Computed values

r²SCAN run on tetragonal Ni6SiGe [P4/mmm], [100] axis strained uniaxially by +1% finished: volume = 11 Å³/atom
SG4 run on tetragonal Mo2Co [I4/mcm] finished: volume = 14 Å³/atom
r²SCAN run on tetragonal Hf4MoCN4 [I4mm] finished: density of states within about 0.2 eV of the Fermi level = 0.388 states/eV per atom
LDA run on tetragonal Ba2Sc2Sn2O [I4/mmm] finished: elastic constant C44 = 19.07 GPa, Poisson's ratio (Hill average) = 0.239, longitudinal speed of sound in a polycrystal = 3.940 km/s, transverse speed of sound in a polycrystal = 2.306 km/s, elastic Debye temperature = 257.7 K
PBEsol run on monoclinic La4PdO7 [C2/m], [100] axis strained uniaxially by -1.5% finished: theoretical smallest direct gap = 0.774 eV
r²SCAN run on rhombohedral NiPbH6 [R-3m] finished: formation energy = 0.2 eV/atom
r²SCAN run on tetragonal LaPtSn2Si [I4mm], at the lattice parameters of LaPtGe2Si finished: density of states within about 0.2 eV of the Fermi level = 0.259 states/eV per atom
HSE06 run on trigonal CdZn2S3 [P3m1] finished: theoretical band gap = 2.4 eV
PBEsol+DMFT run on TiW2TaCo8 [P3m1] finished: largest lasting moment of a d shell in the paramagnet = 0.401 μB, largest instantaneous moment of a d shell = 1.612 μB, mass enhancement of the quasiparticles = 1.451
r²SCAN run on orthorhombic Ba3SrGe2O8 [Amm2], [100]–[010] shear strain: +1.5% finished: theoretical smallest direct gap = 3.243 eV
vdW-DF-C09 run on Sn3Si2 [R-3m], +2% biaxial strain in the (0001) plane finished: density of states within about 0.2 eV of the Fermi level = 0.042 states/eV per atom, energy relative to the unstrained cell = 8.114 meV/atom, mean in-plane stress, positive in tension = 2.144 GPa
mBJ run on trigonal InAlB2N4 [P3m1] finished: mean electron effective mass = 0.58 m_e
PBEsol run on monoclinic CoGe2 [C2/m] finished: density of states within about 0.2 eV of the Fermi level = 0.471 states/eV per atom, shear modulus (Hill average) = 64.87 GPa, Young's modulus (Hill average) = 168.7 GPa, Poisson's ratio (Hill average) = 0.300, longitudinal speed of sound in a polycrystal = 5.322 km/s, transverse speed of sound in a polycrystal = 2.842 km/s
vdW-DF2 run on tetragonal HfNi2Si2 [I4/mmm], uniaxially strained by +1.5% along [100], zero transverse strain finished: density of states within about 0.2 eV of the Fermi level = 0.532 states/eV per atom, energy relative to the unstrained cell = 2.013 meV/atom, uniaxial stress, positive in tension = 3.062 GPa
rSCAN run on cubic Fe4Ti3Si [Im-3m], P = 5 GPa finished: theoretical band gap = 0.0 eV
DD-PBE0 run on LiGaCl3Br [P1] finished: theoretical band gap = 7.5 eV
r²SCAN run on rhombohedral Zr3MoSe6 [R-3] finished: density of states within about 0.2 eV of the Fermi level = 0.437 states/eV per atom, spin polarisation near the Fermi level = 5.16 %, largest spin moment on one atom = 1.645 μB
AM05 run on CuCoSnSe4 [Imma], +1% biaxial strain in the (001) plane finished: density of states within about 0.4 eV of the Fermi level = 0.409 states/eV per atom
PBEsol run on tetragonal USn [P4/mmm] finished: density of states within about 0.2 eV of the Fermi level = 2.089 states/eV per atom, mean Fermi velocity = 1.778 10⁵ m/s, spin polarisation near the Fermi level = 51.19 %, largest spin moment on one atom = 1.866 μB
r²SCAN run on rhombohedral Nb4W2CoNi [R-3m], +2% equibiaxial strain in (0001) finished: strain normal to the (0001) plane = -1.657 %
EAM (force field) run on orthorhombic PtAg [Pmmn] finished: shear modulus (Hill average) = 46.12 GPa, Young's modulus (Hill average) = 126.0 GPa, Poisson's ratio (Hill average) = 0.365, longitudinal speed of sound in a polycrystal = 3.662 km/s, transverse speed of sound in a polycrystal = 1.686 km/s, elastic Debye temperature = 226.8 K
r²SCAN run on TiGe [P213] finished: volume = 16 Å³/atom
HSE06 run on 2H-ScCuO2 [P63/mmc], [11-20]–[1-100] shear strain: +1.5% finished: theoretical band gap = 3.7 eV; vs expt.: unstrained ScCuO2 (phase not stated): band gap 3.5 eV
GFN1-xTB (tight binding) run on monoclinic W4S3Se5 [Pm], -1.6% equibiaxial strain in (001) (remark: doubtful: it relaxed to a cell whose proportions differ from the given one's by over 8%) finished: volume = 18 Å³/atom